Simulation summary

r2SCAN predicts that ordered Fe-for-Al substitution (1 per 8 Al sites) in aluminum nitride (P63mc, No. 186) (wurtzite structure, neutral Al7FeN8 cell of symmetry P3m1, in shear on (10-10) along [-12-10], other stresses relaxed) has a total magnetic moment per 16-atom cell at 17.5% shear strain of 5 Bohr magnetons, a total magnetic moment per 16-atom cell at 21% shear strain of 5 Bohr magnetons, a total magnetic moment per 16-atom cell at 22.9% shear strain of 5 Bohr magnetons, a total magnetic moment per 16-atom cell at 24.5% shear strain of 5 Bohr magnetons, a total magnetic moment per 16-atom cell at 26.2% shear strain of 5 Bohr magnetons and a total magnetic moment per 16-atom cell at 28% shear strain of 5 Bohr magnetons.
RPBE on rescaled PBEsol geometries gives a free-standing [110] nanowire (d = 0.74 nm) of platinum (Fm-3m, No. 225) (8 atoms per repeat, 300 K, current along the wire) (remark: not checked against measurements; functionals differ widely on its moments) a ballistic conductance of 7.51 G₀, a ballistic conductance per unit area of 1.29 ×10¹⁵ S/m², a (G_bal/A)/(G_bal/A)_bulk of 0.643, a σ/σ_bulk in the constant relaxation time approximation with τ = τ_bulk of 0.490 and a majority-spin ballistic conductance fraction G_maj/(G_maj + G_min) of 43 %.
rev-vdW-DF2 gives the decomposition of adsorbed cyclo[CCHCH2CH2CHCHCHCH] to adsorbed cyclo[CCHCH2CHCHCHCHCH] and adsorbed H on Si-terminated IrSi(011) (cell axes b < a < c) (remark: this method missed its lab check) a forward activation barrier from the adsorbed reactant of 1.15 eV.
RPBE gives F at the coincidence interface of Rh(111) with TiN(001) (one solute atom per 1.00 nm², matched at 16:11 surface cells, rotated by 4.3°, TiN strained by 2.4% and -0.8%) (remark: not checked against measurements; an idealized interface, with no sites tried inside the TiN) a min E_seg vs. substitutional solute in bulk Rh (E_seg < 0: segregation favored) of -2.42 eV.
ωB97M-V//ωB97X-D3(BJ) gives the gas-phase dissociative ionization e⁻ + GeH2(OMe2) → GeH(OMe2) + H⁺ + 2 e⁻ (remark: not checked against measurements) an E_th (thermochemical, 0 K) of 16.45 eV.
r2SCAN predicts that the recoil ejection of Cl from the surface of α-cristobalite SiO2(101) with 4.9 single silanols per nm², then modified (added HCl: 1.2 per nm²) (kick along the outward normal to the Cl atom, which has no covalent bonds to the surface and is outermost, 1.63 nm² cell at 0 K) has a Cl-H distance at its nearest contact with the surface (before the kick) of 1.74 Å.
rev-vdW-DF2 gives HfI4 adsorbed on Ru(0001)-(2×2)-O with 0.25 ML O in hcp hollows (coverage 0.99 per nm², intact) (remark: partly dissociated, with a bond stretched by over 18%; a bond of the surface opens) a shortest adsorbate–surface Hf–O distance of 1.93 Å.
RPBE//rev-vdW-DF2 gives Ru adatom on Al-terminated RuAl(100) (remark: the same calculation in rev-vdW-DF2 missed its lab check) a ΔE_f (reference: Ru(s)) of 1.11 eV.
PBEsol gives the band of the symmetric Si-H stretch of SiH2 bonded to Ge and Si (one mode per cell) at the reacting site after the step Si2H6(g) → Si2H5* + H* (at neighbouring atoms of two dimers in one row (bare Ge and bare Ge)) on adsorbate-free Ge(001)-(2x1) (2.6 nm² cell) (remark: not checked against measurements; the product may have lower forms) an IR intensity per cell with the field normal to the surface of 11 km/mol.
r2SCAN predicts that a Zn atom (bonded to 5 O; 3.57 Å from the defect) at an O vacancy (charge 0; the missing O was bonded to 2 Ga and 1 Zn; nearest metals Ga at 1.3 Å, Ga at 1.3 Å, Zn at 3.0 Å, Zn at 3.0 Å and Zn at 3.5 Å) in amorphous In-Ga-Zn oxide (In:Ga:Zn = 1:3:6) (remark: not checked against measurements; a learned potential made the glass; includes a lasting rearrangement of the glass; with the core hole its sign may differ) has an initial-state ΔBE(Zn 1s) vs. the Zn mean in the defect-free film of -0.06 eV and an initial-state chemical shift of the Zn 1s XPS binding energy from the same atom's defect-free value of -0.08 eV.
r2SCAN gives a +2 charged peroxide defect (self-trapped holes) in amorphous InGaZnO4 (on atoms within a few Å of an O site at the top of the valence band, originally bonded to Zn at 1.91 Å, In at 2.04 Å, In at 2.10 Å, Fermi level at the conduction band minimum, against the perfect film) (remark: a learned potential made the glass; not checked against measurements, and a related check on crystals missed; one site in one model) an E^f (q = +2) of 2.73 eV.
rev-vdW-DF2 gives the IrF2 + H → IrF + HF reaction with all species adsorbed on Ir(211) (remark: this method puts whole depositions too far uphill) a ΔE_r (each adsorbed species calculated separately) of 0.04 eV.